| Compound | Symmetry | Case | Theory | Remark | Result |
|---|---|---|---|---|---|
| rhodium aluminide (RhAl) | Pm-3m, No. 221 | substitutional K on the Rh site (K<sub>Rh</sub>), chemical-potential range limited by precipitation of the pure elements or by vacancies forming spontaneously, without other compounds as competing phases | RPBE on r2SCAN geometries | not checked against measurements; may not be converged with the cell's size | K impurity formation energy in the Rh-rich limit, referenced to bulk K 6.78 eV; K impurity formation energy in the Al-rich limit, referenced to bulk K 5.20 eV |
| niobium(III) nitride (NbN) | P-6m2, No. 187 | substitutional Pt on the N site (Pt<sub>N</sub>), chemical-potential range limited by precipitation of the pure elements or by vacancies forming spontaneously, without other compounds as competing phases | DFT (r2SCAN) | not checked against measurements | Pt impurity formation energy in the Nb-rich limit, referenced to bulk Pt 6.59 eV; Pt impurity formation energy in the N-rich limit, referenced to bulk Pt 9.24 eV |
| amorphous-phase Ga<sub>2</sub>O<sub>3</sub> | - | one Ne atom, lowest-energy interstitial site of one cell, centre 2.41 Å from the nearest pristine host atom, shortest contact with the host Ne···O 2.54 Å | rev-vdW-DF2 on r2SCAN+rVV10 geometries | not checked against measurements; a learned potential made the glass | insertion energy (from the gas phase, negative when bound) 0.32 eV |
| vanadium(III) nitride (VN) | P-6m2, No. 187 | Pt interstitial (Pt<sub>i</sub>) | DFT (r2SCAN) | not checked against measurements; it pushes an atom of V off its site | heat of solution of Pt from bulk platinum 14.06 eV |
| amorphous-phase TiO<sub>2</sub> | - | one triplet O2 molecule, energetically preferred site in one glass model, centered 2.29 Å from the nearest atom of the unperturbed network, closest approach O–O at 2.48 Å | PBE0-D3(BJ) on r2SCAN+rVV10 geometries | not checked against measurements; a learned potential made the glass; bonds of the glass change; the search can miss sites where the gas takes an electron or reacts | insertion energy (from the gas phase, negative when bound) 1.25 eV |
| Ta4N3 | I4/mmm | interstitial Al, vacancy-ordered rock-salt structure | optB86b-vdW on r2SCAN geometries | not checked against measurements | heat of solution of Al from bulk aluminum 5.60 eV |
| cubic AlSc | Pm3̄m | Na atom occupying a Sc lattice site, element-rich limits at μ_i = μ_i(pure element) or where a vacancy formation energy reaches zero, other compounds neglected | optB86b-vdW on r2SCAN geometries | not checked against measurements | Na impurity formation energy in the Sc-rich limit, referenced to bulk Na 1.46 eV; Na impurity formation energy in the Al-rich limit, referenced to bulk Na 0.51 eV |
| zirconium boride (ZrB<sub>2</sub>) | P6/mmm, No. 191 | substitutional Cd on the B site (Cd<sub>B</sub>) | optB86b-vdW on r2SCAN geometries | not checked against measurements; may not be converged with the cell's size | solution energy of Cd relative to bulk Cd and bulk B 6.27 eV |